DFT results

O vacancy near the amorphous HfO2/amorphous SiO2 interface (model 2), at a depth of 0.3 Å in amorphous HfO2 from interface 1 / HSE06 (remark: one site in one model; a metastable level; a lower structure may be missing; this method missed its lab check) / transition level above valence band of amorphous HfO2 (+2/+1) 4.38 eV
O interstitial near the amorphous HfO2/amorphous In2O3 interface, 0.0 Å into the amorphous HfO2 layer from interface #1, charge-+2 geometry bonded to 1 Hf + 2 O, charge--2 geometry bonded to 2 Hf + 1 In / HSE06 (remark: one site in one model; this method missed its lab check) / transition level above valence band of amorphous HfO2 (0/-2) 2.16 eV / transition level below conduction band of amorphous HfO2 (0/-2) 3.40 eV